DFT results

Q: What does PET-OMat-S (machine-learned potential) give for orthorhombic Ag₂CuNi intermetallic (#35) (2:2 superlattice)?
A: The formation energy is 0.12 eV per atom.

Q: What does BEEF-vdW give for monoclinic Ti₂W₂Co₂CuAg (#6) (2:2 superlattice) (remark: doubtful: it includes the strain energy of another functional's geometry)?
A: The formation energy is 0.15 eV per atom.